Computed values

In2GaAl2As5 in R3m, #160, external pressure of 1 GPa; HLE17; calculated E_g: 0.50 eV